Calculated properties

1. the gas-phase dissociative ionization e⁻ + SiMe2(NEt2) → SiMe(NEt2) + CH3⁺ + 2 e⁻: CCSD(T)//ωB97X-D3(BJ) (remark: not checked against measurements) thermochemical threshold energy at 0 K 11.79 eV
2. dissociative electron capture by gaseous Ru(OAc)<sub>2</sub> to form the Ru(OAc)⁻ anion and neutral OAc: B2GP-PLYP-D3(BJ)//ωB97X-D3(BJ) (remark: not checked against measurements) thermochemical threshold energy at 0 K 3.49 eV
3. gas-phase dissociative ionization e⁻ + GeEt3Cl → GeEt3 + Cl⁺ + 2 e⁻: B2GP-PLYP-D3(BJ)//ωB97X-D3(BJ) (remark: not checked against measurements) thermochemical threshold energy at 0 K 17.40 eV
4. gas-phase reaction e + TiCl<sub>2</sub>(NH<sub>3</sub>) → NH<sub>3</sub>⁺ + TiCl<sub>2</sub> + 2e: CCSD(T)//ωB97X-D3(BJ) (remark: not checked against measurements) thermochemical threshold energy at 0 K 11.42 eV
5. the gas-phase ion-pair formation e⁻ + AgCl(PMe3) → Ag(PMe3)⁺ + Cl⁻ + e⁻: ωB97M-V//ωB97X-D3(BJ) (remark: not checked against measurements) thermochemical threshold energy at 0 K 6.03 eV
6. gas-phase dissociative electron attachment e⁻ + Mo(EtCp)(CO)(NO) → Mo(EtCp)(CO) + NO⁻: PBE0-D3(BJ)//ωB97X-D3(BJ) (remark: not checked against measurements) thermochemical threshold energy at 0 K 3.14 eV
7. O-loss channel forming SeF<sub>2</sub>⁻ in DEA to gaseous SeOF<sub>2</sub>: B2GP-PLYP-D3(BJ)//ωB97X-D3(BJ) (remark: not checked against measurements) thermochemical threshold energy at 0 K 2.33 eV
8. gas-phase ion-pair formation e⁻ + SiMeF2 → SiF2⁻ + CH3⁺ + e⁻: CCSD(T)//ωB97X-D3(BJ) (remark: not checked against measurements) thermochemical threshold energy at 0 K 11.31 eV
9. electron-impact cracking of BeBr<sub>2</sub> gas to BeBr⁺ + Br + 2e⁻: PBE0-D3(BJ)//ωB97X-D3(BJ) (remark: not checked against measurements) thermochemical threshold energy at 0 K 13.35 eV
10. the gas-phase dissociative electron attachment e⁻ + SeCl(SH) → SeCl⁻ + SH: r²SCAN-D4//ωB97X-D3(BJ) (remark: not checked against measurements) thermochemical threshold energy at 0 K 0.07 eV
11. gas-phase dissociative electron attachment e⁻ + Si2Me6 → SiMe2(SiMe3)⁻ + CH3: r²SCAN-D4//ωB97X-D3(BJ) (remark: not checked against measurements) thermochemical threshold energy at 0 K 2.46 eV
12. gas-phase EI fragmentation pathway PHCl<sub>2</sub> + e⁻ → PHCl + Cl⁺ + 2e⁻: ωB97M-V//ωB97X-D3(BJ) (remark: not checked against measurements) thermochemical threshold energy at 0 K 16.37 eV
13. the gas-phase dissociative electron attachment e⁻ + GaH(OH)2 → GaH(OH) + OH⁻: CCSD(T)//ωB97X-D3(BJ) (remark: not checked against measurements) thermochemical threshold energy at 0 K 2.79 eV
14. gas-phase dissociative electron attachment e⁻ + Ta(NtBu)(NEt2)3 → Ta(NtBu)(NEt2)2 + NEt2⁻: B2GP-PLYP-D3(BJ)//ωB97X-D3(BJ) (remark: not checked against measurements) thermochemical threshold energy at 0 K 3.47 eV
15. the gas-phase ion-pair formation e⁻ + SiH2FI → SiH2I⁺ + F⁻ + e⁻: PBE0-D3(BJ)//ωB97X-D3(BJ) (remark: not checked against measurements) thermochemical threshold energy at 0 K 10.66 eV
16. gas-phase EI fragmentation pathway SbF<sub>2</sub>Br + e⁻ → SbFBr + F⁺ + 2e⁻: r²SCAN-D4//ωB97X-D3(BJ) (remark: not checked against measurements) thermochemical threshold energy at 0 K 22.28 eV